Computed values

With DFT-r2SCAN, we obtain for RhPdGe [F4̄3m, cubic] a Fermi-level DOS projected onto Rh 4d orbitals (per eV per Rh atom) of 0.65, a Fermi-level DOS projected onto Pd 4d orbitals (per eV per Pd atom) of 0.26, a Fermi-level DOS projected onto Ge 4s orbitals (per eV per Ge atom) of 0.053 and a Fermi-level DOS projected onto Ge 4p orbitals (per eV per Ge atom) of 0.21.

Calculations on Ce2NiS4 [P21/m] with DFT-r2SCAN yield a Fermi-level DOS projected onto Ce 5d orbitals (per eV per Ce atom) of 0.052, a Fermi-level DOS projected onto Ce 4f orbitals (per eV per Ce atom) of 2.01, a Fermi-level DOS projected onto Ni 3d orbitals (per eV per Ni atom) of 0.45 and a Fermi-level DOS projected onto S 3p orbitals (per eV per S atom) of 0.092.

With DFT-r2SCAN, we obtain for FePt₆Ag [P4/mmm, tetragonal] a Fermi-level DOS projected onto Fe 3d orbitals (per eV per Fe atom) of 0.37, a Fermi-level DOS projected onto Pt 5d orbitals (per eV per Pt atom) of 0.84 and a Fermi-level DOS projected onto Ag 4d orbitals (per eV per Ag atom) of 0.15.

Calculations on NbRhIr₄ [Cmmm, orthorhombic] with DFT-r2SCAN yield a Fermi-level DOS projected onto Nb 4d orbitals (per eV per Nb atom) of 0.25, a Fermi-level DOS projected onto Rh 4d orbitals (per eV per Rh atom) of 0.54 and a Fermi-level DOS projected onto Ir 5d orbitals (per eV per Ir atom) of 0.66.

Calculations on MnAg₂Au [I4̄m2, tetragonal] with DFT-r2SCAN yield a Fermi-level DOS projected onto Mn 3d orbitals (per eV per Mn atom) of 0.34, a Fermi-level DOS projected onto Ag 4d orbitals (per eV per Ag atom) of 0.040 and a Fermi-level DOS projected onto Au 5d orbitals (per eV per Au atom) of 0.067.

Calculations on La₂Y₃Sn₂ [C2/m, monoclinic] with DFT-r2SCAN yield a Fermi-level DOS projected onto La 5d orbitals (per eV per La atom) of 0.57, a Fermi-level DOS projected onto La 4f orbitals (per eV per La atom) of 0.061, a Fermi-level DOS projected onto Y 4d orbitals (per eV per Y atom) of 0.67, a Fermi-level DOS projected onto Sn 5s orbitals (per eV per Sn atom) of 0.006 and a Fermi-level DOS projected onto Sn 5p orbitals (per eV per Sn atom) of 0.087.

With DFT-r2SCAN, we obtain for Ni14CuGe [Amm2] a Fermi-level DOS projected onto Ni 3d orbitals (per eV per Ni atom) of 1.09, a Fermi-level DOS projected onto Cu 3d orbitals (per eV per Cu atom) of 0.17, a Fermi-level DOS projected onto Ge 4s orbitals (per eV per Ge atom) of 0.066 and a Fermi-level DOS projected onto Ge 4p orbitals (per eV per Ge atom) of 0.22.

With DFT-r2SCAN, we obtain for BaRuGa₂Al [P4/mmm, tetragonal] a Fermi-level DOS projected onto Ba 5d orbitals (per eV per Ba atom) of 1.03, a Fermi-level DOS projected onto Ru 4d orbitals (per eV per Ru atom) of 0.72, a Fermi-level DOS projected onto Ga 4s orbitals (per eV per Ga atom) of 0.004, a Fermi-level DOS projected onto Ga 4p orbitals (per eV per Ga atom) of 0.23 and a Fermi-level DOS projected onto Al 3p orbitals (per eV per Al atom) of 0.23.

With DFT-r2SCAN, we obtain for Nb₈C₃N₂ [C2/m, monoclinic] a Fermi-level DOS projected onto Nb 4d orbitals (per eV per Nb atom) of 0.47, a Fermi-level DOS projected onto C 2p orbitals (per eV per C atom) of 0.076 and a Fermi-level DOS projected onto N 2p orbitals (per eV per N atom) of 0.089.

Calculations on Ti₈IrAl₂ [Immm, orthorhombic] with DFT-r2SCAN yield a Fermi-level DOS projected onto Ti 3d orbitals (per eV per Ti atom) of 0.89, a Fermi-level DOS projected onto Ir 5d orbitals (per eV per Ir atom) of 0.17 and a Fermi-level DOS projected onto Al 3p orbitals (per eV per Al atom) of 0.21.

With DFT-r2SCAN, we obtain for L21 Co₂MnAl a Fermi-level DOS projected onto Co 3d orbitals (per eV per Co atom) of 0.51, a Fermi-level DOS projected onto Mn 3d orbitals (per eV per Mn atom) of 0.39 and a Fermi-level DOS projected onto Al 3p orbitals (per eV per Al atom) of 0.11.

With DFT-r2SCAN, we obtain for DyNiGa₂ [Cmcm, orthorhombic] a Fermi-level DOS projected onto Dy 5d orbitals (per eV per Dy atom) of 0.55, a Fermi-level DOS projected onto Ni 3d orbitals (per eV per Ni atom) of 0.30, a Fermi-level DOS projected onto Ga 4s orbitals (per eV per Ga atom) of 0.021 and a Fermi-level DOS projected onto Ga 4p orbitals (per eV per Ga atom) of 0.24.